First-principles data

We ran ωB97M-V//ωB97X-D3(BJ) on the gas-phase dissociation VEt3(OH) → VEt2(OH) + C2H5 (remark: not checked against measurements) and found that its dissociation energy at 0 K is 1.92 eV.